First-principles data

monoclinic ZrO2 (P21/c), Ga_Zr–Si_Zr complex, net charge -1 e by DFT (r2SCAN) -> Bader charge of one Zr atom 4.0 Å from the defect center 2.66 e, Bader charge of one O atom 4.4 Å from the defect center -1.30 e, Bader charge of one Zr atom 4.6 Å from the defect center 2.65 e, Bader charge of one Zr atom 5.0 Å from the defect center 2.67 e, Bader charge of one Zr atom 5.3 Å from the defect center 2.66 e, Bader charge of one O atom 6.0 Å from the defect center -1.30 e